crystal, symmetry, theory, remark, formation energy referenced to the P4/nmm phases of CsNaPo and CsNaTe [meV/atom]
Cs2Na2PoTe, "Imma, No. 74", SCAN+rVV10, doubtful: it includes the strain energy of another functional's geometry, 1.244